crystal, symmetry, theory, result
Y4SbAs2, Cmcm, r2SCAN+rVV10, DOS at the Fermi level 0.55 per eV per atom
LaY2Pd9, P4/mmm, r2SCAN, number of 4d electrons per palladium atom in filled states 9.3; band center ε_4d − EF of occupied Pd states -2.60 eV
Y3Pt2Zn9, Immm, r2SCAN, nearest-neighbour Zn–Zn distance 2.49 Å; distance between the nearest platinum and zinc atoms 2.60 Å; distance between the nearest yttrium and zinc atoms 2.99 Å
VCoRhGe, I-4m2, r2SCAN, enthalpy of formation -0.32 eV/atom